Calculated properties

Cr₃Fe₂O₁₂ (Pbcn)
functional: r2SCAN+U
remark: without scattering by spins
r2SCAN+U phonon thermal conductivity in the a direction at 300 K from Boltzmann transport theory: 2.85 W m-1 K-1
κ_lat,b (300 K, BTE, r²SCAN+U): 3.13 W m-1 K-1
r²SCAN+U Boltzmann transport lattice thermal conductivity κ_lat along [001] at 300 K: 3.99 W m-1 K-1
phonon thermal conductivity κ_ph in the direction where it is highest, from the Boltzmann equation with r2SCAN+U at 300 K: 3.99 W m-1 K-1
orientation-averaged κ_ph at 300 K with all elements monoisotopic (Boltzmann transport, r2SCAN with a Hubbard U correction): 3.35 W m-1 K-1

Cu₃Se₄ (P3̄m1)
functional: r2SCAN+rVV10
net magnetic moment μ: 0.00 μB per atom

TlRb₂P₇(111) (Cc)
functional: r2SCAN+rVV10
remark: perhaps lowered by a distortion
γ_surf: 0.29 J/m2

In₄Te₂S (Pnnm), temperature: 300, bands: hse06, carriers: electrons, doping: 19
functional: perturbation theory (r2SCAN)
high-frequency dielectric constant ε_∞ used in the AMSET calculation: 15.0